Computed values

a-InGaZnO<sub>4</sub>, Ga atom (bonded to 5 O; 3.87 Å from the defect) at an O vacancy (charge 0; the missing O was bonded to 1 In, 1 Ga and 1 Zn; nearest metals In at 1.6 Å, Ga at 1.7 Å, Zn at 2.2 Å, Zn at 3.0 Å and Ga at 3.6 Å) by DFT-r2SCAN (remark: such values missed their lab check; a learned potential made the glass) → nuclear quadrupole coupling constant C_Q of ⁷¹Ga -15.7 MHz, electric-field-gradient (EFG) asymmetry η 0.31
splitting of the Si–Cl bond in SiH(SiH<sub>3</sub>)<sub>2</sub>–Cl (a cluster mimicking Si after halogen-based etching) on reaction with HF under aqueous conditions, microsolvated by 3 extra waters, 1 mol/L etchant, associative route by ωB97M-V/C-PCM//B3LYP-D4 (remark: this method missed its lab check; in ωB97M-V/SMD it lies below a neighboring minimum, so is no barrier from that side) → relative Gibbs energy of TS2 (Si-Cl cleavage and H transfer, 25 °C, separated reactants = 0) 7.4 kJ/mol
formation of TaNI<sub>3</sub>* and HI* from TaNI<sub>4</sub>* and H* on the nitrogen-terminated (10-11) facet of ε-TaN by optB88-vdW//rev-vdW-DF2 (remark: this method puts whole depositions too far uphill) → energy change of the surface reaction, each species adsorbed on its own 1.35 eV
perovskite-type BaTiO<sub>3</sub>, (110) film clamped to the lattice of SrRuO3, space group Amm2, pseudocubic axes a ≤ b, single domain at 0 K and fixed strain by DFT (LDA) (remark: the same calculation in r2SCAN+rVV10 missed its lab check; the cell is polar, so this may be a frozen ferroelectric's response) → lowest principal value of the static dielectric constant κ 64.9, intermediate principal static dielectric constant 78.4, static dielectric constant κ along the highest-permittivity principal axis 121
dissociation of gaseous La(OH)<sub>3</sub> into La(OH)<sub>2</sub> and OH by B2GP-PLYP-D3(BJ)//ωB97X-D3(BJ) (remark: not checked against measurements) → D_0 5.15 eV
CH3C(O)O adsorbed on Ru(0001) by rev-vdW-DF2 → minimum adsorbate–surface O–Ru distance 2.09 Å, maximum C-H bond length within the adsorbate 1.10 Å, length of the C–C bond in the adsorbed state 1.50 Å, C-O bond length of the adsorbed species 1.27 Å
zinc-blende InSb [F-43m], P on In's site by DD-RSH-CAM → nearest-neighbour P–Sb distance, charge state +2 2.64 Å, P displacement from the ideal lattice site, charge state +2 0.01 Å
methylated amorphous SiO<sub>2</sub> with 2.8 Si-CH<sub>3</sub>/nm² and 1.4 OH/nm² (model of SiOCH), reaction O-H* + EtI → O-C2H5* + HI (EtI = iodoethane), 1.45 nm² periodic slab model by HSE06-D3(BJ)//r2SCAN+rVV10 (remark: not checked against measurements; one patch of a glass that a learned potential made; the slab may have a lower form) → energy of the adsorbed products relative to the separated reactants -0.11 eV, reaction energy to the fully separated products, referenced to the separated reactants 0.23 eV, product desorption energy 0.35 eV
amorphous Zr<sub>41</sub>Si<sub>11</sub>N<sub>48</sub> with one added Mo atom, atom relaxed after insertion at the largest voids, unweighted mean over sites by PBEsol on r2SCAN geometries (remark: the same calculation in r2SCAN missed its lab check; a learned potential made the glass; the electronic state varies in some hops; the glass settled further at some sites; single hops understate the barrier to diffusion) → lowest barrier for a single hop 1.47 eV, solution energy at the saddle point of the lowest-barrier hop, relative to bulk Mo 2.25 eV
In-Zn-O in the amorphous phase (In:Zn at. ratio 1:1), O atom (bonded to 3 In; to 4 In without the defect; 2.74 Å from the defect) at an O vacancy holding two H (charge 0; as two H on metals; the missing O was bonded to 4 In; nearest metals In at 2.1 Å, In at 2.1 Å, In at 2.3 Å, In at 2.5 Å and In at 3.5 Å) by DFT-r2SCAN (remark: not checked against measurements; a learned potential made the glass; includes a lasting rearrangement of the glass; with the core hole its sign may differ) → initial-state O 1s binding energy relative to the average for oxygen in the defect-free film -0.18 eV, initial-state oxygen 1s core-electron binding energy minus that of the same atom without the defect 0.07 eV
isolated neutral Ar–Mo diatomic system, zero of energy at infinitely separated atoms, lowest electronic state obtained by scalar-relativistic MP2 (remark: not checked against measurements) → pair interaction energy at an interatomic distance of 1.4 Å 25.64 eV, pair interaction energy at an interatomic distance of 1.5 Å 17.54 eV, pair interaction energy at an interatomic distance of 1.6 Å 12.04 eV, pair interaction energy at an interatomic distance of 1.8 Å 6.080 eV, pair interaction energy at an interatomic distance of 2 Å 3.173 eV, pair interaction energy at an interatomic distance of 2.2 Å 1.574 eV
heavily cerium-doped β-Ga<sub>2</sub>O<sub>3</sub> (C2/m) with dopants occupying 8.33% of the gallium sites (3.2×10²¹ atoms/cm³), periodic neutral impurity centers, 6 O in the first coordination shell, pristine r2SCAN lattice vectors, non-SOC calculation by LAK on r2SCAN geometries (remark: the same calculation in HSE06 missed its lab check; dopant states pin the Fermi level, so the carrier count is an estimate) → rigid-band optical effective mass of the undoped host along the a axis at the same electron density 0.345 mₑ, rigid-band optical effective mass of the undoped host along the b axis at the same electron density 0.343 mₑ, m<sub>opt</sub> along c* of the pristine host under rigid-band electron doping to the same carrier concentration 0.333 mₑ